Calculated properties

Sr₂CrRuO₆ (space group R3̄), element: Cr by PBEsol+U+V → average Hubbard interaction ⟨U⟩ by the linear-response (LR) method 6.92 eV, mean extended Hubbard parameter V for metal–ligand pairs (linear response) 1.54 eV, fraction of d character at the top of the valence band in PBEsol+U+V 17 %
lithium manganese(III) oxide (LiMnO₂) (space group P2₁/c), element: Mn by PBEsol+U+V → average Hubbard interaction ⟨U⟩ by the linear-response (LR) method 6.92 eV, mean extended Hubbard parameter V for metal–ligand pairs (linear response) 0.98 eV, fraction of d character at the top of the valence band in PBEsol+U+V 26 %
Fe2(SO4)2(OH)·H2O (space group P1), element: Fe by PBEsol+U+V → average Hubbard interaction ⟨U⟩ by the linear-response (LR) method 7.19 eV, mean extended Hubbard parameter V for metal–ligand pairs (linear response) 1.19 eV, fraction of d character at the top of the valence band in PBEsol+U+V 12 %
cesium manganese bromide (CsMnBr₃) (space group Pm3̄m), element: Mn by PBEsol+U+V → average Hubbard interaction ⟨U⟩ by the linear-response (LR) method 5.43 eV, mean extended Hubbard parameter V for metal–ligand pairs (linear response) 0.26 eV, fraction of d character at the top of the valence band in PBEsol+U+V 3 %
potassium hexafluorocobaltate(III) (K₃CoF₆) (space group Fm3̄m), element: Co by PBEsol+U+V → average Hubbard interaction ⟨U⟩ by the linear-response (LR) method 7.76 eV, mean extended Hubbard parameter V for metal–ligand pairs (linear response) 1.95 eV, fraction of d character at the top of the valence band in PBEsol+U+V 20 %
iron(II,III) oxide (Fe₃O₄) (space group Imma), element: Fe by PBEsol+U+V → average Hubbard interaction ⟨U⟩ by the linear-response (LR) method 6.55 eV, mean extended Hubbard parameter V for metal–ligand pairs (linear response) 1.03 eV, fraction of d character at the top of the valence band in PBEsol+U+V 26 %
BaFe(SO₄)₂ (space group C2/m), element: Fe by PBEsol+U+V → average Hubbard interaction ⟨U⟩ by the linear-response (LR) method 8.12 eV, mean extended Hubbard parameter V for metal–ligand pairs (linear response) 1.33 eV, fraction of d character at the top of the valence band in PBEsol+U+V 10 %
manganese(III) oxide (Mn₂O₃) (space group C2/c), element: Mn by PBEsol+U+V → average Hubbard interaction ⟨U⟩ by the linear-response (LR) method 7.50 eV, mean extended Hubbard parameter V for metal–ligand pairs (linear response) 1.09 eV, fraction of d character at the top of the valence band in PBEsol+U+V 22 %
NaCuCl₃ (space group Pnma), element: Cu by PBEsol+U+V → average Hubbard interaction ⟨U⟩ by the linear-response (LR) method 8.52 eV, mean extended Hubbard parameter V for metal–ligand pairs (linear response) 0.31 eV, fraction of d character at the top of the valence band in PBEsol+U+V 3 %
MgFeO₃ (space group R3), element: Fe by PBEsol+U+V → average Hubbard interaction ⟨U⟩ by the linear-response (LR) method 7.16 eV, mean extended Hubbard parameter V for metal–ligand pairs (linear response) 1.32 eV, fraction of d character at the top of the valence band in PBEsol+U+V 12 %
Cu2CoO3 (space group Pmmn), element: Cu by PBEsol+U+V → average Hubbard interaction ⟨U⟩ by the linear-response (LR) method 9.29 eV, mean extended Hubbard parameter V for metal–ligand pairs (linear response) 0.99 eV, fraction of d character at the top of the valence band in PBEsol+U+V 17 %
La₂CuFeO₆ (space group P2₁/c), element: Cu by PBEsol+U+V → average Hubbard interaction ⟨U⟩ by the linear-response (LR) method 9.27 eV, mean extended Hubbard parameter V for metal–ligand pairs (linear response) 1.09 eV, fraction of d character at the top of the valence band in PBEsol+U+V 13 %
CoMn₂F₆ (space group P2/m), element: Mn by PBEsol+U+V → average Hubbard interaction ⟨U⟩ by the linear-response (LR) method 5.28 eV, mean extended Hubbard parameter V for metal–ligand pairs (linear response) 0.76 eV, fraction of d character at the top of the valence band in PBEsol+U+V 51 %
CuVF₈ (space group P1̄), element: Cu by PBEsol+U+V → average Hubbard interaction ⟨U⟩ by the linear-response (LR) method 8.32 eV, mean extended Hubbard parameter V for metal–ligand pairs (linear response) 1.33 eV, fraction of d character at the top of the valence band in PBEsol+U+V 2 %
Ni₅F₁₂ (space group Cmmm), element: Ni by PBEsol+U+V → average Hubbard interaction ⟨U⟩ by the linear-response (LR) method 8.44 eV, mean extended Hubbard parameter V for metal–ligand pairs (linear response) 1.11 eV, fraction of d character at the top of the valence band in PBEsol+U+V 10 %
La₄Cu₃MoO₁₂ (space group R3m), element: Cu by PBEsol+U+V → average Hubbard interaction ⟨U⟩ by the linear-response (LR) method 9.16 eV, mean extended Hubbard parameter V for metal–ligand pairs (linear response) 1.15 eV, fraction of d character at the top of the valence band in PBEsol+U+V 7 %